| crystal | space group | system | method | result |
|---|---|---|---|---|
| Sc9Hf8Co15 | Fm-3m | - | r²SCAN | K$_{0}$ 121 GPa |
| Cr$_{3}$B$_{2}$(010) surface | Cmmm | nonmagnetic calculation | r²SCAN | surface formation energy 3.92 J/m^2 |